{"formula": "MoSSe/MoₓW₁₋ₓTe₂ (x = 0.75) vdW heterojunction", "xc": "r2SCAN+rVV10", "binding energy [meV/Å²]": 17.43, "spacing [Å]": 3.731, "interface dipole [eV]": 0.048}